Simulation summary

## MoRu2Ir2Al4 [P3m1, no. 156], neutral Al-site vacancy (V_{Al}) (next to 6 Al and 4 Ir), 36-atom cell
PBEsol results
remark: doubtful: a label or description may not fit the structure that was computed
density of states within about 0.4 eV of the Fermi level: 0.668 states/eV per atom

## TiP-type ZrAs, Si incorporated on the As sublattice (Si_{As}) (site 1 of 2), 1 in 16
PBEsol results
density of states within about 0.4 eV of the Fermi level: 0.334 states/eV per atom

## ordered Sn0.5Si1.5GeC [P3m1, no. 156], neutral Ge-site vacancy (V_{Ge}) (site 1 of 2), 32-atom cell
PBE results
remark: doubtful
density of states within about 0.4 eV of the Fermi level: 0.177 states/eV per atom

## orthorhombic PtSi [Pnma, no. 62]
PBE results
density of states within about 0.4 eV of the Fermi level: 0.255 states/eV per atom

## MnFe2Co2 [Imm2, no. 44], Ir incorporated on the Co sublattice (Ir_{Co}) (next to 3 Co, 5 Fe and 4 Mn), 1 in 14
r2SCAN results
density of states within about 0.4 eV of the Fermi level: 0.983 states/eV per atom
spin polarisation near the Fermi level: -40.16 %
net spin moment of the cell: 80.9 μB
largest spin moment on one atom: 3.015 μB

## CoNi3Si8 [Pm-3m, no. 221], Bi incorporated on the Si sublattice (Bi_{Si}), 1 in 16
LDA results
density of states within about 0.4 eV of the Fermi level: 0.289 states/eV per atom

## CaCo2P2 [I4/mmm, no. 139], neutral P-site vacancy (V_{P}), 25-atom cell
PBE results
density of states within about 0.4 eV of the Fermi level: 0.684 states/eV per atom
spin polarisation near the Fermi level: 12.67 %
net spin moment of the cell: 3.388 μB
largest spin moment on one atom: 0.457 μB

## RuSi2 [Fm-3m, no. 225]
LDA results
density of states within about 0.4 eV of the Fermi level: 0.626 states/eV per atom

## FeCoB [Fmmm], Cu substituting for Fe, 1 in 12
PBEsol results
density of states within about 0.4 eV of the Fermi level: 0.867 states/eV per atom
spin polarisation near the Fermi level: -28.34 %
net spin moment of the cell: 30.51 μB
largest spin moment on one atom: 1.779 μB

## Si5C [Imm2, no. 44], neutral Si-site vacancy (V_{Si}) (next to 1 C), 30-atom cell
r2SCAN results
density of states within about 0.4 eV of the Fermi level: 0.167 states/eV per atom

## ScSbSeTe2 [R3m, no. 160], Cl incorporated on the Te sublattice (Cl_{Te}) (next to 3 Sc), 7.14% Cl
PBE+D3(BJ) results
density of states within about 0.4 eV of the Fermi level: 0.175 states/eV per atom

## Si4C3Ge [Pmm2, no. 25], Ga incorporated on the Si sublattice (Ga_{Si}) (next to 2 C), 1 in 16
TPSS results
density of states within about 0.4 eV of the Fermi level: 0.071 states/eV per atom